Computed values

* KReBr6 [#148], biaxially strained by -3% in the (0001) plane: PBEsol+SOC magnetic moment 0.23 μ_B/atom
* NiO [#166], +1.5% uniaxial strain parallel to [1-100]: hybrid DFT (HSE06) magnetic moment 0.00 μ_B/atom